HSE06 predicts that MgZrIrIn (space group #216) (-1.5% uniaxial strain along [110]) has a calculated min. direct gap of 1.830 eV.
MS-B86bl gives Ba$_3$S$_2$Se (space group #164) a hole effective mass (harmonic mean over directions) of 0.706 m_0.